Calculated properties

LaRu$_{2}$GeP (I4mm) by PET-OMat-S (machine-learned potential) -> K$_{0}$ 118 GPa
Fe-Ni-Al compound Fe$_{4}$NiAl$_{3}$ (Cmmm) by DFT-HSE06 -> calculated electronic band gap 0.00 eV
Ta4VMo, (110) film, about 9 Å thick, with Nb for the outermost V by DFT-PBEsol -> density of electronic states g(E) within roughly 0.2 eV on either side of the Fermi level 1.075 states/eV per atom
Ag2FeGeSe4 (Pm) by DFT-HSE06 -> calculated largest gap near E$_{F}$ 1.363 eV, calculated ε(lowest unoccupied) − ε(highest occupied) 1.363 eV, maximum local spin moment 3.578 μB
PbZrO3 (Pbam), Ag substituting for Pb (8-fold site), 1 in 8 by DFT-PBEsol (remark: doubtful) -> total spin moment m$_{s}$ of the cell 0.486 μB, maximum local spin moment 0.110 μB
NbSn2S6, neutral Sn vacancy in a sheet, 36-atom cell by DFT-r2SCAN -> thickness between the outermost atoms 2.918 Å, average outward relaxation of the first-neighbor shell around the defect 0.093 Å, max. displacement of host atoms 0.311 Å
Mg-Au-In compound Mg$_{2}$AuIn (P4/mmm), substitutional Cu impurity at the Mg site, site fraction 1/16 by DFT-r2SCAN -> density of electronic states g(E) within roughly 0.4 eV on either side of the Fermi level 0.318 states/eV per atom
MgSnAt$_{4}$ (C2/m), 2D sheet, 1-layer by PET-MAD-S 1.6+D3(BJ) (machine-learned potential) -> E$_{form}$ -0.72 eV/atom
Ru-Pt-Ga compound RuPtGa$_{2}$ (P4/mmm) by mBEEF -> density of electronic states g(E) within roughly 0.4 eV on either side of the Fermi level 0.272 states/eV per atom
HoH$_{2}$O$_{2}$Cl (P2$_{1}$/m) by DFT-PBEsol -> E$_{form}$ -2.11 eV/atom
TiSnS$_{2}$Se$_{2}$ (P$\bar{3}$m1), neutral Se monovacancy, calculated in a cell of 54 atoms by DFT (LDA) -> total spin moment m$_{s}$ of the cell 0.000 μB, maximum local spin moment 0.000 μB
Bi2Al4O9 (Pbam), Zr substituting for Bi, 1 in 4 by DFT-PBEsol (remark: doubtful: the cell isn't fully relaxed) -> total spin moment m$_{s}$ of the cell 0.582 μB, maximum local spin moment 0.108 μB
CaInO2Cl (C2/m) by HISS -> calculated electronic band gap 5.17 eV
cubic SnTe, substitutional Cd impurity at the Sn site, site fraction 1/16 by DFT-HSE06 -> calculated ε(lowest unoccupied) − ε(highest occupied) 0.000 eV
Ti-Ni compound TiNi$_{4}$ (I4/m), (110) surface plane, 15.9 Å thick by MEAM (force field) -> γ$_{surf}$ 2.14 J m⁻²
tantalum tungsten selenide Ta$_{4}$WSe$_{10}$ (Cm), 2D sheet, 1-layer by DFT (LDA) -> electron work function 5.54 eV
GaLiK2P2 (Ibam, no. 72) by PET-OMAD-S (machine-learned potential) -> θ$_{D}$^el 326.5 K
YRhPO (P4/nmm) by MACE-MPA-0 (machine-learned potential) (remark: without LO-TO splitting) -> maximum zone-center phonon frequency (no LO-TO splitting) 446 1/cm
Gd-Pd-In compound GdPd$_{2}$In (Fm$\bar{3}$m), (110) surface plane, 4.8 Å thick by PBEsol+DMFT -> max. long-lived d moment (PM state) 0.000 μB, largest instantaneous d-shell moment m$_{inst}$ 0.712 μB, quasiparticle mass enhancement 1/Z 1.008
iron cobalt boride FeCo$_{3}$B$_{4}$ (Cm) by DFT-PBEsol -> K$_{0}$ 321 GPa
wolframite-type GaTaO4 (P2/c), Pd substituting for Ta, 1 in 4 by r²SCAN+D3(BJ) -> substitutional energy 10.96 eV
Ti-Ni compound Ti$_{3}$Ni$_{4}$ (R$\bar{3}$), substitutional Fe impurity at the Ni site (8-fold site), site fraction 1/16 by DFT-r2SCAN -> length of lattice vector a 11.12 Å, c lattice constant 5.016 Å, average bond length at the dopant site (8 nearest neighbors) 2.484 Å, change in average atomic volume -0.394 %
Sn$_{2}$GeSi$_{2}$ (P$\bar{1}$), substitutional Pb impurity at the Sn site (next to 1 Ge, 2 Si and 1 Sn), site fraction 1/12 by DFT-PBEsol -> length of lattice vector a 4.170 Å, b-axis lattice constant 5.965 Å, c lattice constant 11.02 Å, average bond length at the dopant site (4 nearest neighbors) 2.712 Å, change in average atomic volume 0.578 %
(100)-oriented MgTl$_{2}$SiSe$_{4}$ surface (I$\bar{4}$2m), 4.0 Å thick by PET-MAD-S 1.6 (machine-learned potential) -> γ$_{surf}$ 0.25 J m⁻²
scandium zirconium antimonide Sc$_{5}$ZrSb$_{6}$ (C2/m) by DFT-r2SCAN -> V/N 25.3 A^3/atom
Co2AuAgSn4 (P2/m) by DFT-r2SCAN -> density of electronic states g(E) within roughly 0.4 eV on either side of the Fermi level 0.588 states/eV per atom
gamma′-Fe$_{3}$NiN by PET-OMat-S (machine-learned potential) -> V/N 10.7 A^3/atom
Ir-Rh-Zn compound IrRh$_{2}$Zn (I$\bar{4}$m2) by DFT-PBEsol -> θ$_{D}$^el 398.3 K
Nb-W-Mo compound Nb$_{4}$W$_{5}$Mo (P4/mmm), (110) surface plane, 9.0 Å thick by AM05 (remark: doubtful: it includes the strain energy of another functional's geometry) -> γ$_{surf}$ 3.23 J m⁻²
(11$\bar{2}$0)-oriented TiTaCN surface (R3m), 9.2 Å thick by BEEF-vdW (remark: doubtful: it includes the strain energy of another functional's geometry) -> γ$_{surf}$ 2.95 J m⁻²
iridium rhodium sulfide IrRh$_{5}$S$_{8}$ (I$\bar{4}$m2), neutral C interstitial defect, calculated in a cell of 28 atoms by DFT-r2SCAN -> max. displacement of host atoms 0.434 Å
antifluorite Rb2O (Fm-3m), (110) surface, 4.7 Å film by DFT-HSE06 -> mean nearest-neighbor separation 2.657 Å, z$_{max}$ − z$_{min}$ of the slab's atomic positions 2.544 Å, separation of the closest pair of atoms 2.657 Å